Computed values

MACE-MPA-0 (machine-learned potential) predicts that Mg3Zn3S2Se4 in Cm (uniaxially strained by +2% along [010]) (remark: without LO-TO splitting) has an ω_max(Γ) of 318 cm-1.
SevenNet-0 (machine-learned potential) gives Gd3RbNa2S6 in C2/m a heat of formation of -1.83 eV per atom.
GGA-PBEsol predicts that ordered Ga0.8Al0.2N in I-4m2 has an average volume per atom of 11.2 Å³ per atom.
HSEsol predicts that MgCdZnO3 in P-3m1 (uniaxially strained by -2% along [0001]) has a calculated Eg (direct) of 2.685 eV.
WC gives YRu2P2 in I4/mmm (+3.38% shear strain between [100] and [001]) a density of electronic states g(E) within roughly 0.2 eV on either side of the Fermi level of 0.382 states/eV per atom.
SOGGA predicts that SrPtPdGa2 in I-4m2 has an average volume per atom of 19.1 Å³ per atom.
optB88-vdW gives ordered BBr0.5I2.5 in Pm (external pressure of 2 GPa) a wavenumber of the lowest-lying optical phonon at the Brillouin zone centre (negative if imaginary) of 43.46 cm-1.
vdW-DF2 gives RuNiCuGa in F-43m a heat of formation of 0.00 eV per atom.